First-principles data

Q: What does r²SCAN give for the N-P pair (interstitial N and P on Cu's site) in Cu (Fm-3m) (108-site supercell, 1.67 Å apart, sharing no host neighbours, N beside 4 Cu)?
A: The change in total relaxation volume on association of the two defects is -0.3 Å3, the max. displacement of a matrix atom is 0.13 Å, the Bader charge on N is -1.55 e, the d_min(N-Cu) is 1.99 Å, the Bader charge on P is 0.43 e and the d_min(P-Cu) is 2.25 Å.